Computed values

1. BiTlF4 (#166): WC directionally averaged hole effective mass (harmonic mean) 3.778 mₑ
2. Ni2YbSi2 (#139), +1.5% biaxial strain in the (100) plane: MACE-MPA-0 (machine-learned potential) atomic volume 15.5 Å³/atom
3. GaAlPt4Sc6 (#12): PBEsol bulk modulus B0 118 GPa
4. Ga2TiMg (#123): MACE-MPA-0 (machine-learned potential) wavenumber of the lowest-lying optical phonon at the Brillouin zone centre (negative if imaginary) 125.1 cm-1